| compound | symmetry | functional | calculated smallest direct band-gap energy Eg,dir [eV] | calculated Eg^SOC [eV] | D_calc [g/cc] | formation energy ΔEcp relative to the most competing phases [meV/atom] |
|---|---|---|---|---|---|---|
| Ca2Mg2As2O | No. 139 | hybrid DFT (HSE06) | 1.78 | 1.66 | 3.67 | 9 |